DFT results

The (0001) surface of VPt3 in P63/mmc (6.7 Å film) was studied in DFT (PBEsol), where its D(E) averaged from about 0.2 eV below to about 0.2 eV above E_F equals 0.758 states/eV per atom and its maximum atom-resolved spin moment equals 0.614 μB.

CaSnF₆ in #225 was studied in WC, where its calculated minimum direct band gap equals 5.520 eV.